Simulation summary

ReNaO4 in I4_1/a / r2SCAN+rVV10 / calculated band gap 3.97 eV
Al3BN4 in Cm / DFT-HSE06 / calculated band gap 5.29 eV
HgLi2SiO4 in Pnma / DFT-HSE06 / calculated band gap 2.84 eV
MgCs2GeTe4 in I-42m / HSE06+D3 / calculated band gap 1.52 eV
V4Sn3O16 in C2/m / DFT-HSE06 / calculated band gap 2.16 eV
RbNbSe2 in P63/mmc / r2SCAN+rVV10 / calculated band gap 0.88 eV
Ag2CdGeSe4 in Pc / DFT-HSE06 / calculated band gap 1.27 eV
Ta2La5O12 in C2/m / DFT-HSE06 / calculated band gap 1.67 eV
TiPb2O6 in Pbcn / an optimally tuned hybrid with spin-orbit coupling / calculated band gap 2.20 eV
Bi2CaSe4 in R-3m / DFT-HSE06 / calculated band gap 1.31 eV
rocksalt CaS in Fm-3m / DFT-HSE06 / calculated band gap 3.38 eV; vs experiment: band gap = 4.41 eV
PbTi3O7 in P21/m / DFT-HSE06 / calculated band gap 3.41 eV
K40Cu7AsO16Se8 in Imm2 / HSEsol / calculated band gap 1.01 eV
Ga4RhSr in Pmma / DFT-r2SCAN / calculated band gap 0.00 eV
Mg4In15Bi in P4/mmm / r2SCAN+rVV10 / calculated band gap 0.00 eV
GeNb2Te4 in P2/m / r2SCAN+rVV10 / calculated band gap 0.00 eV